DFT results

At the DFT (r2SCAN) level, an O atom (bonded to 1 In and 3 Zn; 1.70 Å from the defect) at interstitial H (charge +1; as a hydroxyl; nearest metals Zn at 2.2 Å, Zn at 2.3 Å, Zn at 2.4 Å, In at 2.8 Å and In at 2.9 Å) in amorphous In-Ga-Zn oxide (In:Ga:Zn = 5:1:6) (remark: not checked against measurements; a learned potential made the glass; without the cell's charged background, about 0.2 eV higher per unit of positive charge; with the core hole its sign may differ) shows an initial-state O 1s core-level binding energy shift relative to the O average in the defect-free film of 0.22 eV and an initial-state O 1s core-level shift (CLS) from the same atom's binding energy in the pristine structure of 0.27 eV.

According to ωB97M-V//r²SCAN+rVV10, AlMe3 adsorbed on fluorinated MgO(111), with 13.1 bridging F per nm² (coverage 1.09 per nm², intact) (remark: not checked against measurements; counts from the monomer, though the vapour can be largely dimers) has an electronic adsorption energy ΔE_ads, exothermic negative of -0.47 eV.

According to PBEsol + transition-state theory with r²SCAN vibrations, the Cu adatom on Al-terminated θ-CuAl2(211) (ideal cut, lowest-energy termination) (remark: the same calculation in r2SCAN missed its lab check on pure metals' adatoms; a lower path may exist; this ideal face wouldn't be stable in equilibrium) has a base-10 logarithm of the defect diffusion coefficient (cm²/s) parallel to [-111] at 300 °C of -9.6.

According to HSE06 ΔSCF on r²SCAN geometries, the nearest metal to an H on metal at an O vacancy holding two H (charge +2) in amorphous InGaZnO4 (cooled at 3 K/ps) (remark: not checked against measurements; a learned potential made the glass; some sites include a lasting rearrangement of the glass) has a 1σ spread of the Ga 2p core-level binding-energy shift over 5 sites where that atom is Ga of 0.22 eV.